DFT results

Q: What does r2SCAN give for Zr₄Sb₂AsP in P3̄m1, #164?
A: The resistivity × MFP, worst axis is 57.7 ×10⁻¹⁶ Ω m².

Task: estimate the r2SCAN result for Ta₂Nb₅Ga in I4/mmm, #139.
Answer: resistivity × MFP, worst axis 12.2 ×10⁻¹⁶ Ω m²

Task: estimate the r2SCAN result for Sc₈Co₂Ag in Imm2, #44.
Answer: resistivity × MFP, worst axis 106 ×10⁻¹⁶ Ω m²

Task: estimate the r2SCAN result for BaMg₂Ag₂In₂ in R3̄m, #166.
Answer: resistivity × MFP, worst axis 67.7 ×10⁻¹⁶ Ω m²

Q: What does r2SCAN give for SrPd4P2 in P42/mnm?
A: The resistivity × MFP, worst axis is 23.2 ×10⁻¹⁶ Ω m².

Q: What does r2SCAN give for Sr₂PtIn₂ in C2/m, #12?
A: The resistivity × MFP, worst axis is 58.8 ×10⁻¹⁶ Ω m².

Task: estimate the r2SCAN result for Y₃InN in P6₃/mmc, #194.
Answer: resistivity × MFP, worst axis 72.9 ×10⁻¹⁶ Ω m² and current spin polarization 69 %

Task: estimate the r2SCAN result for ScTiRh2 in P4/mmm.
Answer: resistivity × MFP, worst axis 14.5 ×10⁻¹⁶ Ω m²

Task: estimate the r2SCAN result for LaRh₃GeB in Cmcm, #63.
Answer: resistivity × MFP, worst axis 44.7 ×10⁻¹⁶ Ω m²

Task: estimate the r2SCAN result for HfTi₂Si₂ in P4/mbm, #127.
Answer: resistivity × MFP, worst axis 18.4 ×10⁻¹⁶ Ω m²

Q: What does r2SCAN give for Ce₂UNpN₆ in P2₁/c, #14?
A: The resistivity × MFP, worst axis is 779 ×10⁻¹⁶ Ω m² and the current spin polarization is 100 %.

Task: estimate the r2SCAN result for Sc₆CuIn₅ in Cmmm, #65.
Answer: resistivity × MFP, worst axis 27.8 ×10⁻¹⁶ Ω m²

Q: What does r2SCAN give for Sc₃Cu₂Ga₂ in Immm, #71?
A: The resistivity × MFP, worst axis is 43.4 ×10⁻¹⁶ Ω m² and the current spin polarization is 4 %.

Q: What does r2SCAN give for ScPt3 in P63/mmc?
A: The resistivity × MFP, worst axis is 14.0 ×10⁻¹⁶ Ω m².

Q: What does r2SCAN+rVV10 give for Sr₈PtN₄ in R3̄m, #166?
A: The resistivity × MFP, worst axis is 294 ×10⁻¹⁶ Ω m².

Q: What does r2SCAN give for Mg₂Pd₅Te in Pbam, #55?
A: The resistivity × MFP, worst axis is 17.6 ×10⁻¹⁶ Ω m².

Q: What does r2SCAN give for Ca₃Ag₂In in P4/mmm, #123?
A: The resistivity × MFP, worst axis is 22.9 ×10⁻¹⁶ Ω m².

Q: What does r2SCAN give for Ca₄PdGe₃ in Pmm2, #25?
A: The resistivity × MFP, worst axis is 52.9 ×10⁻¹⁶ Ω m².

Task: estimate the r2SCAN result for MgAg3Ga3 in R-3.
Answer: resistivity × MFP, worst axis 20.0 ×10⁻¹⁶ Ω m²

Task: estimate the r2SCAN result for UMo₁₃P₉ in P6̄m2, #187.
Answer: resistivity × MFP, worst axis 48.2 ×10⁻¹⁶ Ω m² and current spin polarization -9 %

Q: What does r2SCAN give for BaEuAg₂S₂F₂ in P4mm, #99?
A: The resistivity × MFP, worst axis is 419 ×10⁻¹⁶ Ω m² and the current spin polarization is 20 %.

Task: estimate the r2SCAN result for La₂RhCu₂ in C2/m, #12.
Answer: resistivity × MFP, worst axis 28.0 ×10⁻¹⁶ Ω m²

Task: estimate the r2SCAN result for Ba₂MgPd₄Ga₃ in P4̄m2, #115.
Answer: resistivity × MFP, worst axis 22.4 ×10⁻¹⁶ Ω m²

Task: estimate the r2SCAN result for Ca₂MgIn₂ in C2/m, #12.
Answer: resistivity × MFP, worst axis 35.1 ×10⁻¹⁶ Ω m²

Task: estimate the r2SCAN result for Fe₃Ir₅ in Cmmm, #65.
Answer: resistivity × MFP, worst axis 14.9 ×10⁻¹⁶ Ω m²

Q: What does r2SCAN give for MnPd₃In in C2/c, #15?
A: The resistivity × MFP, worst axis is 20.7 ×10⁻¹⁶ Ω m².

Q: What does r2SCAN give for YPd₃Cu₂ in P6/mmm, #191?
A: The resistivity × MFP, worst axis is 15.8 ×10⁻¹⁶ Ω m².

Q: What does r2SCAN+rVV10 give for Ba2Pd3AuSb4 in P-4m2?
A: The resistivity × MFP, worst axis is 32.8 ×10⁻¹⁶ Ω m².

Q: What does r2SCAN give for Y₂MoCoSi₂C in Cm, #8?
A: The resistivity × MFP, worst axis is 24.3 ×10⁻¹⁶ Ω m².

Task: estimate the r2SCAN result for Au3InGaSb in P21/m.
Answer: resistivity × MFP, worst axis 20.4 ×10⁻¹⁶ Ω m²

Q: What does r2SCAN give for PdTi₃Te₆ in R3̄, #148?
A: The resistivity × MFP, worst axis is 33.3 ×10⁻¹⁶ Ω m².

Q: What does r2SCAN give for Hf₃TaNi₁₂ in P4/mmm, #123?
A: The resistivity × MFP, worst axis is 47.0 ×10⁻¹⁶ Ω m².